formula; symmetry; system; measured; functional; unit-cell edge length a [angstrom]; lattice parameter c [angstrom]; mass density [g/cm3]; ⟨dNN⟩ [angstrom]; distance from gold to the closest atom in its first coordination shell [angstrom]; longest Au–neighbour distance in the first coordination sphere [angstrom]
delta-AuSn; P63/mmc; +0.75% uniaxial strain along [0001]; "unstrained AuSn (NiAs type (B8), P63/mmc): a = 4.35, c = 5.55 Å; unstrained AuSn (NiAs type, P63/mmc): density = 11.6 g/cm³"; r²SCAN; 4.352; 5.626; 11.36; 2.846; 2.813; 2.879